[r2SCAN+rVV10] α-cristobalite SiO2(101) with 4.9 single silanols per nm², loss peak (mostly the symmetric C-H stretch of CH3 bonded to O) in the infrared difference spectrum (after less before, reacting groups only, field normal to the surface, 20 cm-1 line width) of the step O-Hf(OMe)3* → O-HfH(OMe)2* + H2C=O (earlier: Hf(OMe)4 monomer binds at O-H and loses OMe as MeOH), 1.6 nm² cell (remark: not checked against measurements; the product may have lower forms): per-cell reduction in infrared intensity IIR, from peak height as a single-line equivalent = 72 km/mol